First-principles data

surface step TaBr5* + Al* ⟶ TaBr4* + AlBr* on Al3Ta(110) terminated by Al
functional: harmonic transition-state theory on RPBE//rev-vdW-DF2
remark: the saddle has no imaginary mode on a rigid slab; a lower path, on which other bonds change too, may exist; further bonds break past the saddle
log10 of the forward rate constant in s⁻¹ (200 °C, per site at unit coverages): 3.8
log10 of the forward rate constant in s⁻¹ (300 °C, per site at unit coverages): 5.3
log10 of the forward rate constant in s⁻¹ (400 °C, per site at unit coverages): 6.3

cyclo[C(C)CCHCHCHCH](ads) → CCHCHCHCHCC(ads) on Mo(110)
functional: harmonic transition-state theory on RPBE//rev-vdW-DF2
log10 of the forward rate constant in s⁻¹ (200 °C): 3.9
log10 of the forward rate constant in s⁻¹ (300 °C): 5.5
log10 of the forward rate constant in s⁻¹ (400 °C): 6.7
log10 of the backward rate constant in s⁻¹ (300 °C): -1.5

Mo–H bond cleavage in adsorbed MoH, leaving Mo* and H*, on tetragonal MoSi2(112) with Si termination
functional: harmonic transition-state theory on rev-vdW-DF2
remark: this method missed its lab check on barriers; the barrier may be too low, as DFT didn't follow the whole path
log10 of the forward rate constant in s⁻¹ (200 °C): 6.2
log10 of the forward rate constant in s⁻¹ (300 °C): 7.5
log10 of the forward rate constant in s⁻¹ (400 °C): 8.3
log10 of the backward rate constant in s⁻¹ (300 °C, per site at unit coverages): 6.7

H transfer from EtCp* to the Ru(0001) surface to form cyclo[C(CHCH3)CHCHCHCH]* and H*
functional: harmonic transition-state theory on r²SCAN+rVV10//rev-vdW-DF2
remark: the same calculation in rev-vdW-DF2 missed its lab check on barriers
log10 of the forward rate constant in s⁻¹ (200 °C): 12.1
log10 of the forward rate constant in s⁻¹ (300 °C): 12.2
log10 of the forward rate constant in s⁻¹ (400 °C): 12.4
log10 of the backward rate constant in s⁻¹ (300 °C, per site at unit coverages): 5.8

the reaction Al(CH3)3* → Al(CH3)2* + CH3* on Al-terminated θ-CuAl2(001) precovered with 15.7 Al per nm², 1.46 nm² cell
functional: harmonic transition-state theory on rev-vdW-DF2
remark: this method missed its lab check on clean surfaces' barriers; the surface itself rearranges; an adsorbed state may be short-lived
log10 of the forward rate constant in s⁻¹ (200 °C): 12.9
log10 of the forward rate constant in s⁻¹ (300 °C): 12.9
log10 of the forward rate constant in s⁻¹ (400 °C): 12.9

reaction Ru(chd)(CO)3* → Ru(chd)(CO)2* + CO* on Al-terminated RuAl(100), chd: 1,3-cyclohexadiene
functional: harmonic transition-state theory on RPBE//rev-vdW-DF2
remark: an adsorbed state has a lower form, perhaps behind a barrier; DFT didn't follow the whole path; the reactant is unbound in this method, so this means little
log10 of the forward rate constant in s⁻¹ (200 °C): 5.5
log10 of the forward rate constant in s⁻¹ (300 °C): 6.6
log10 of the forward rate constant in s⁻¹ (400 °C): 7.4

the reaction CNC* → CN* + C* on Ni(111)
functional: harmonic transition-state theory on optB88-vdW//rev-vdW-DF2
remark: the same calculation in rev-vdW-DF2 missed its lab check on barriers
log10 of the forward rate constant in s⁻¹ (200 °C): 7.3
log10 of the forward rate constant in s⁻¹ (300 °C): 8.4
log10 of the forward rate constant in s⁻¹ (400 °C): 9.2
log10 of the backward rate constant in s⁻¹ (300 °C, per site at unit coverages): 4.4

reaction SiCl2* → SiCl* + Cl* on Ni/Si-terminated NiSi(111) precovered with 3.5 Cl per nm², lateral cell area: 1.16 nm²
functional: harmonic transition-state theory on r²SCAN+rVV10//rev-vdW-DF2
remark: the same calculation in rev-vdW-DF2 missed its lab check on clean surfaces' barriers; the saddle has no imaginary mode on a rigid slab; the surface itself rearranges; the layer rearranges into a higher form than its reference, and a lower one may exist
log10 of the forward rate constant in s⁻¹ (200 °C): 9.9
log10 of the forward rate constant in s⁻¹ (300 °C): 10.3
log10 of the forward rate constant in s⁻¹ (400 °C): 10.6
log10 of the backward rate constant in s⁻¹ (300 °C, per site at unit coverages): 3.9

the reaction cod* → cyclo[CCH2CH2CHCHCH2CH2CH]* + H* on Ir(111), cod: 1,5-cyclooctadiene
functional: harmonic transition-state theory on r²SCAN+rVV10//rev-vdW-DF2
remark: the same calculation in rev-vdW-DF2 missed its lab check on barriers
log10 of the forward rate constant in s⁻¹ (200 °C): 13.0
log10 of the forward rate constant in s⁻¹ (300 °C): 12.9
log10 of the forward rate constant in s⁻¹ (400 °C): 12.9
log10 of the backward rate constant in s⁻¹ (300 °C, per site at unit coverages): 7.9
log10 of the reaction probability per collision from the gas (300 °C): 0.0

the reaction HI* → H* + I* on Al/Ni-terminated NiAl(110) precovered with 10.7 O per nm², 0.94 nm² cell
functional: harmonic transition-state theory on RPBE//rev-vdW-DF2
remark: the surface itself rearranges; an adsorbed state may be short-lived; the saddle is mainly another motion than the bond's breaking; the reactant is unbound in this method, so this means little
log10 of the forward rate constant in s⁻¹ (200 °C): 12.7
log10 of the forward rate constant in s⁻¹ (300 °C): 12.8
log10 of the forward rate constant in s⁻¹ (400 °C): 12.9

Rh(CH2CHCH2)3* → Rh(CH2CHCH2)2(CH2CHCH)* + H* on Rh(111) with 5.1 × 10¹⁴ H atoms/cm² present beforehand, lateral cell area: 1.57 nm²
functional: harmonic transition-state theory on optB88-vdW//rev-vdW-DF2
remark: the same calculation in rev-vdW-DF2 missed its lab check on clean surfaces' barriers; may be too fast, as any rise to the separated fragments isn't counted
log10 of the forward rate constant in s⁻¹ (200 °C): 7.2
log10 of the forward rate constant in s⁻¹ (300 °C): 8.2
log10 of the forward rate constant in s⁻¹ (400 °C): 8.9

reaction H2* + F* → HF* + H* on Si/Ti-terminated C54-TiSi2(131) (axes a < b < c)
functional: harmonic transition-state theory on optB88-vdW//rev-vdW-DF2
remark: the same calculation in rev-vdW-DF2 missed its lab check on barriers
log10 of the forward rate constant in s⁻¹ (200 °C, per site at unit coverages): -5.2
log10 of the forward rate constant in s⁻¹ (300 °C, per site at unit coverages): -2.2
log10 of the forward rate constant in s⁻¹ (400 °C, per site at unit coverages): -0.2
log10 of the backward rate constant in s⁻¹ (300 °C, per site at unit coverages): 11.3

SiClCH₃* dissociation into CH₃* and SiCl* on Cu(111)
functional: harmonic transition-state theory on r²SCAN+rVV10//rev-vdW-DF2
remark: the same calculation in rev-vdW-DF2 missed its lab check on barriers
log10 of the forward rate constant in s⁻¹ (200 °C): -0.5
log10 of the forward rate constant in s⁻¹ (300 °C): 1.7
log10 of the forward rate constant in s⁻¹ (400 °C): 3.3
log10 of the backward rate constant in s⁻¹ (300 °C, per site at unit coverages): 7.8

surface reaction cyclo[C(CH2CH3)(SiCl3)CHCHCHCH](ads) → EtCp(ads) + SiCl3(ads) on Ni-terminated δ-Ni2Si(100) (b < a < c setting)
functional: harmonic transition-state theory on RPBE//rev-vdW-DF2
remark: only an estimate, as no saddle converged
log10 of the forward rate constant in s⁻¹ (200 °C): 1.8
log10 of the forward rate constant in s⁻¹ (300 °C): 4.0
log10 of the forward rate constant in s⁻¹ (400 °C): 5.6
log10 of the backward rate constant in s⁻¹ (300 °C, per site at unit coverages): -6.1
log10 of the reaction probability per collision from the gas (300 °C): -12.3

the reaction SiN(CH3)2* → N(CH3)2* + Si* on Si-terminated ZrSi2(021) (axes c < a < b)
functional: harmonic transition-state theory on r²SCAN+rVV10//rev-vdW-DF2
remark: the same calculation in rev-vdW-DF2 missed its lab check on barriers
log10 of the forward rate constant in s⁻¹ (200 °C): 0.7
log10 of the forward rate constant in s⁻¹ (300 °C): 2.6
log10 of the forward rate constant in s⁻¹ (400 °C): 3.9
log10 of the backward rate constant in s⁻¹ (300 °C, per site at unit coverages): 0.6

elementary step *HCl → *Cl + *H on the Al/Sc-terminated (111) surface of Al3Sc
functional: harmonic transition-state theory on rev-vdW-DF2
remark: this method missed its lab check on barriers; the path may rise further; probably too high; only an estimate, as no saddle converged
log10 of the forward rate constant in s⁻¹ (200 °C): 12.7
log10 of the forward rate constant in s⁻¹ (300 °C): 12.7
log10 of the forward rate constant in s⁻¹ (400 °C): 12.7
log10 of the backward rate constant in s⁻¹ (300 °C, per site at unit coverages): -1.6
log10 of the reaction probability per collision from the gas (300 °C): 0.0

the reaction Ti(CH3)Cl3* → Ti(CH2)Cl3* + H* on N/Ti-terminated TiN(100)
functional: harmonic transition-state theory on r²SCAN+rVV10//rev-vdW-DF2
remark: the same calculation in rev-vdW-DF2 missed its lab check on barriers
log10 of the forward rate constant in s⁻¹ (200 °C): -1.3
log10 of the forward rate constant in s⁻¹ (300 °C): 1.1
log10 of the forward rate constant in s⁻¹ (400 °C): 2.8
log10 of the backward rate constant in s⁻¹ (300 °C, per site at unit coverages): 7.6
log10 of the reaction probability per collision from the gas (300 °C): 0.0

the reaction SiFN(CH3)2* → N(CH3)2* + SiF* on Ru/Si-terminated CsCl-type RuSi(110)
functional: harmonic transition-state theory on r²SCAN+rVV10//rev-vdW-DF2
remark: the same calculation in rev-vdW-DF2 missed its lab check on barriers
log10 of the forward rate constant in s⁻¹ (200 °C): 1.9
log10 of the forward rate constant in s⁻¹ (300 °C): 3.9
log10 of the forward rate constant in s⁻¹ (400 °C): 5.3
log10 of the backward rate constant in s⁻¹ (300 °C, per site at unit coverages): 11.1

the reaction CH3C* → CH2C* + H* on Pt(111)
functional: harmonic transition-state theory on RPBE//rev-vdW-DF2
log10 of the forward rate constant in s⁻¹ (200 °C): -0.5
log10 of the forward rate constant in s⁻¹ (300 °C): 1.8
log10 of the forward rate constant in s⁻¹ (400 °C): 3.5
log10 of the backward rate constant in s⁻¹ (300 °C, per site at unit coverages): 6.3

elementary step W(CH3)6* + * → W(CH2)(CH3)5* + H* on tetragonal WSi2(112) with Si termination
functional: harmonic transition-state theory on RPBE//rev-vdW-DF2
remark: only an estimate, as no saddle converged; the reactant is unbound in this method, so this means little
log10 of the forward rate constant in s⁻¹ (200 °C): 1.4
log10 of the forward rate constant in s⁻¹ (300 °C): 3.1
log10 of the forward rate constant in s⁻¹ (400 °C): 4.3

reaction Hacac* → acac* + H* on Si-terminated IrSi(011) (axes b < a < c), Hacac: acetylacetone (enol), acac: acetylacetonate
functional: harmonic transition-state theory on r²SCAN+rVV10//rev-vdW-DF2
remark: the same calculation in rev-vdW-DF2 missed its lab check on barriers
log10 of the forward rate constant in s⁻¹ (200 °C): 12.2
log10 of the forward rate constant in s⁻¹ (300 °C): 12.3
log10 of the forward rate constant in s⁻¹ (400 °C): 12.5
log10 of the backward rate constant in s⁻¹ (300 °C, per site at unit coverages): 6.5
log10 of the reaction probability per collision from the gas (300 °C): 0.0

cleavage of hydrogen from surface-bound CH2C, with CHC and H both staying adsorbed, on Al3Ti(110) terminated by aluminum
functional: harmonic transition-state theory on rev-vdW-DF2
remark: this method missed its lab check on barriers
log10 of the forward rate constant in s⁻¹ (200 °C): 1.7
log10 of the forward rate constant in s⁻¹ (300 °C): 3.7
log10 of the forward rate constant in s⁻¹ (400 °C): 5.1
log10 of the backward rate constant in s⁻¹ (300 °C, per site at unit coverages): 7.1

cleavage of iodine from surface-bound NbI3, with NbI2 and I both staying adsorbed, on NbSi2(10-12) terminated by silicon
functional: harmonic transition-state theory on rev-vdW-DF2
remark: this method missed its lab check on barriers; the surface itself rearranges
log10 of the forward rate constant in s⁻¹ (200 °C): 10.3
log10 of the forward rate constant in s⁻¹ (300 °C): 10.7
log10 of the forward rate constant in s⁻¹ (400 °C): 11.0
log10 of the backward rate constant in s⁻¹ (300 °C, per site at unit coverages): 8.5

the reaction Al(CH3)3F* → Al(CH3)3* + F* on Al-terminated γ-TiAl(110)
functional: harmonic transition-state theory on r²SCAN+rVV10//rev-vdW-DF2
remark: the same calculation in rev-vdW-DF2 missed its lab check on barriers; the surface itself rearranges; DFT didn't follow the whole path; the slab's lower magnetic state isn't used; further bonds break past the saddle
log10 of the forward rate constant in s⁻¹ (200 °C): 4.0
log10 of the forward rate constant in s⁻¹ (300 °C): 5.3
log10 of the forward rate constant in s⁻¹ (400 °C): 6.2
log10 of the backward rate constant in s⁻¹ (300 °C, per site at unit coverages): 6.3

bond scission of adsorbed CHNCH that gives HCN* and CH* on the Si-terminated (111) surface of CoSi2
functional: harmonic transition-state theory on rev-vdW-DF2
remark: this method missed its lab check on barriers
log10 of the forward rate constant in s⁻¹ (200 °C): 2.2
log10 of the forward rate constant in s⁻¹ (300 °C): 4.1
log10 of the forward rate constant in s⁻¹ (400 °C): 5.4
log10 of the backward rate constant in s⁻¹ (300 °C, per site at unit coverages): 7.1

dissociation of adsorbed CH3NCH2 into adsorbed CH2NCH2 and H on Mo/N-terminated β-Mo2N(001)
functional: harmonic transition-state theory on RPBE//rev-vdW-DF2
log10 of the forward rate constant in s⁻¹ (200 °C): 5.6
log10 of the forward rate constant in s⁻¹ (300 °C): 6.8
log10 of the forward rate constant in s⁻¹ (400 °C): 7.7
log10 of the reaction probability per collision from the gas (300 °C): -0.4

*HCO → *CH + *O on the Al/Rh-terminated RhAl(110) facet
functional: harmonic transition-state theory on optB88-vdW//rev-vdW-DF2
remark: the same calculation in rev-vdW-DF2 missed its lab check on barriers
log10 of the forward rate constant in s⁻¹ (200 °C): 1.7
log10 of the forward rate constant in s⁻¹ (300 °C): 3.7
log10 of the forward rate constant in s⁻¹ (400 °C): 5.0
log10 of the backward rate constant in s⁻¹ (300 °C, per site at unit coverages): 0.8

Al(CH3)2ClF* fragmentation step giving Al(CH3)ClF* + CH3* on an IrAl(110) slab with an Al/Ir mixed termination
functional: harmonic transition-state theory on r²SCAN+rVV10//rev-vdW-DF2
remark: the same calculation in rev-vdW-DF2 missed its lab check on barriers; the saddle has no imaginary mode on a rigid slab; the barrier may be too low, as DFT didn't follow the whole path
log10 of the forward rate constant in s⁻¹ (200 °C): 13.0
log10 of the forward rate constant in s⁻¹ (300 °C): 12.9
log10 of the forward rate constant in s⁻¹ (400 °C): 12.9
log10 of the backward rate constant in s⁻¹ (300 °C, per site at unit coverages): 6.7

loss of one F atom from adsorbed BHF to the W(110) surface, leaving BH* and F*
functional: harmonic transition-state theory on optB88-vdW//rev-vdW-DF2
remark: the same calculation in rev-vdW-DF2 missed its lab check on barriers
log10 of the forward rate constant in s⁻¹ (200 °C): 1.1
log10 of the forward rate constant in s⁻¹ (300 °C): 3.0
log10 of the forward rate constant in s⁻¹ (400 °C): 4.4
log10 of the backward rate constant in s⁻¹ (300 °C, per site at unit coverages): 3.6

reaction Co(EtCp)2* + O* → Co(cyclo[C(CHCH3)CHCHCHCH])(EtCp)* + OH* on Co(0001)
functional: harmonic transition-state theory on optB88-vdW//rev-vdW-DF2
remark: the same calculation in rev-vdW-DF2 missed its lab check on barriers; no saddle, and the path may rise further
log10 of the forward rate constant in s⁻¹ (200 °C, per site at unit coverages): 3.2
log10 of the forward rate constant in s⁻¹ (300 °C, per site at unit coverages): 4.8
log10 of the forward rate constant in s⁻¹ (400 °C, per site at unit coverages): 6.0
log10 of the backward rate constant in s⁻¹ (300 °C, per site at unit coverages): 2.3